Computed values

BeZr3Si3 (space group Imm2, #44) was studied in r²SCAN, where its volume equals 16.4 A^3/atom.

Within GGA-PBE, AlRb2F5 (space group P4/mmm, #123) is found to have a volume of 19.1 A^3/atom.